crystal	system	functional	remark	segregation energy relative to the same defect in bulk RhAl (negative = favourable) [eV]
diffusion of the interstitial O along the coincidence interface of RhAl(110) with O-terminated α-quartz SiO2(0001)	10:6 heterointerface supercell, azimuthal angle 0°, misfit strain of 0.9% and -1.1% accommodated in SiO2	DFT-PBEsol	the same calculation in r2SCAN missed its lab check; an idealized interface; metastable, as the host can rebuild around the defect; some host atoms leave their sites in the lowest form	-2.58